First-principles data

Within r2SCAN, HfZrGa2Sn4 [Cmmm] (1 + 1 superlattice) is found to have a mean distance from Hf to its 12 nearest neighbours of 3.123 Å.